α-cristobalite SiO2(101) surface with 4.9 single silanol groups per nm², band of the wag of CH2 bonded to two C (mixed with the wag of CH2 bonded to C and N; bend of OH bonded to Si; the higher in wavenumber of 2 such; one mode per cell) at the reacting site after the step O-H* + SiMe3(NC4H8) → O-SiMe2(NC4H8)* + CH4, A_cell = 1.6 nm²
functional: r2SCAN+rVV10
remark: such values missed their lab check in r2SCAN+rVV10; the product may have lower forms
harmonic wavenumber: 1314 cm-1